formula & space group & case & theory & result \\
\hline
CuScSe2 & - & thin film exposing the (110) face, roughly 11 angstroms thick, using the ordered phase's crystallographic axes & r2SCAN-L & calculated smallest direct gap 1.287 eV \\
Zn4CdSe3Te2 & Imm2 & (010) surface plane, 6.3-Å-thick slab & HSE06 & calculated smallest direct gap 2.108 eV \\
Zr10Ga3Bi3 & P-62m & - & GGA-PBEsol & elastic constant C33 207.5 GPa; elastic constant C44 49.56 GPa; Poisson's ratio (Hill average) 0.296 \\
CaPtGa & P-6m2 & (11-20) surface, 8.6 Å film & HISS & work function 3.71 eV \\